Simulation summary

Ruddlesden-Popper barium orthoplumbate by AMSET without the carriers' screening of phonons (r2SCAN's bands fitted to HSE06's, with spin-orbit coupling) → polar optical phonon (POP) fraction of intrinsic electron scattering at 900 K 99 %, n-type power factor anisotropy at 900 K (AMSET, best-axis peak over worst-axis value at the same doping) 12.0, maximum n-type power factor along the best axis at 900 K (AMSET) 3.0 μW/(cm K²), σ (AMSET, ne = 10¹⁹ cm⁻³, T = 900 K) 9 S/cm, μe (n = 10¹⁹ cm⁻³, 900 K, AMSET) 6 cm²/(V s)